Simulation summary

Ca2AsI(10-14) surface [R-3m] by DFT-r2SCAN -> surface formation energy 0.42 J/m²
N2SeS2O2 [C2/c] by DFT-HSE06 -> theoretical band gap 2.32 eV
Y3Fe5O12 [Ia-3d] by DFT-r2SCAN -> K_0 165 GPa; vs experiment: bulk modulus 163.1 GPa (garnet, single crystal, 298 K, from single-crystal stiffnesses)
BaCdAl4O8 [P-31m] by the study of doping limits (r²SCAN, against HSE06's band edges) -> p-type Fermi-level pinning energy above the valence-band maximum 1.13 eV, CBM energy minus n-type Fermi-level pinning energy 1.23 eV
Nb2W3(103) surface [I4/mmm] by DFT-r2SCAN -> work function Φ 4.33 eV
3R-MoSe2 by DFT-r2SCAN -> volumetric mass density 6.46 g/cm^3, decomposition energy (negative if stable) -241 meV atom⁻¹, crystal binding energy relative to isolated atoms 4.31 eV per atom; vs experiment: MoSe2 (P63/mmc): density 6.9 g/cm³, cohesive energy 4.55 eV per atom (heats of formation)
BaZrTe3 [Pnma] by DFT-r2SCAN -> net magnetization 0.00 μB/atom
CdBe15Te8S8 [C2] by r²SCANh -> mean atomic volume 18.8 Å³/atom
Hf3Ru3GeAs2 [P-62m] by DFT-r2SCAN -> net magnetization 0.00 μB/atom
C5H7ON3S·3H2O [P-1], point defect Al_C by the study of a defect (r²SCAN+rVV10, along one configuration coordinate) -> full width at half maximum of the defect emission at 300 K 0.76 eV, Huang–Rhys parameter S of the defect center 4.7
HgCd4Ga2Se8 [I-4m2], neutral Ga vacancy by r²SCAN+rVV10 -> vacancy-induced change in total magnetic moment 0.00 Bohr magnetons
CaMn2O4 [Pbcm] by HSE06, on the structure from r²SCAN -> ion-clamped dielectric constant 4.78
Sc20O19(120) surface [I4/m] by DFT-r2SCAN (remark: on (120), next to Sc) -> activation barrier E_a for NH3(ads) dissociation calculated with the r2SCAN functional 0.72 eV, final-state energy for NH3 dissociation onto adjacent sites (r2SCAN) -2.50 eV, energy of the NH3 dissociation transition state with the r2SCAN functional -0.413 eV
InGa(BO3)2 [R-3] by DFT-r2SCAN -> volumetric mass density 5.29 g/cm^3, decomposition energy (negative if stable) -2 meV atom⁻¹, crystal binding energy relative to isolated atoms 5.78 eV per atom
Ce2InO2(102) surface [I4/mmm] by DFT-r2SCAN (remark: perhaps lowered by a distortion) -> surface formation energy 0.73 J/m²
HfTiC2 [R-3m] by DFT-r2SCAN -> crystal elongation from the Wulff construction 1, Wulff shape flatness 1, percentage of total facet area from the dominant form in the equilibrium morphology 100 %, weighted surface energy of the Wulff shape 1.772 J/m², formation energy of a 5 nm nanoparticle -0.800 eV per atom, Wulff crystal sphericity 0.81
Al4Ge2O8(OH)F3 [Pc], gap: HSE06, wavelength: 589, thickness: 500 by an independent-particle absorption spectrum (r²SCAN, shifted to HSE06's gap) -> theoretical energy of the absorption threshold above the fundamental gap 0.32 eV, refractive index at 589 nm 1.66, optical birefringence at 589 nm 0.007
spinel MnGa2O4 by r²SCAN+U -> net magnetization 0.00 μB/atom
Ac3N2 [R-3m] by DFT-r2SCAN -> ΔE_f -1.00 eV per atom
MgHgO2 [R-3m] by DFT-r2SCAN -> theoretical smallest direct gap 2.86 eV
CrTiTe4 [C2/m] by r²SCAN+rVV10 -> interlayer sliding barrier 3.32 meV/Å^2, sliding barrier ΔE_slide (larger value if there are two inequivalent gaps) 3.32 meV/Å^2
Rh3BSb(0001) surface [P6_3/mmc] by DFT-r2SCAN -> surface formation energy 1.46 J/m²
In3AsSe3 [Pmm2] by DFT-r2SCAN -> mean atomic volume 30.0 Å³/atom
Zn3SeS2 [Cc] by DFT-r2SCAN -> average electron effective mass 0.18 m_e
Zr10C9 [C2/c] by DFT-r2SCAN -> F adsorption energy (r2SCAN) -2.871 eV
ZnAlAsSe [Pmm2] by DFT-r2SCAN -> donor level depth E_C − E_D (hydrogenic model) 24.4 meV, hydrogenic donor radius 28.7 Å, static permittivity ε_s in the screened Coulomb potential of a point charge 10.3
Fe3Pt2(103) surface [I4/mmm] by DFT-r2SCAN -> surface formation energy 2.10 J/m²
La2PBr2 [P-3m1] by vdW-DF3-opt2 -> net magnetization 0.00 μB/atom
CuMg2InS4 [I-42m], (211) surface by DFT-r2SCAN -> surface formation energy 0.73 J/m²
Ti2InC [P6_3/mmc] by r²SCAN+rVV10 -> theoretical band gap 0.00 eV; vs experiment: band gap 0 eV (a metal, no gap)
Mo7(AsF6)F42 [Immm] by HSE06+D3 -> ΔE_f -2.35 eV per atom
ScSbS3 [P21/m] by DFT-r2SCAN -> mean atomic volume 24.2 Å³/atom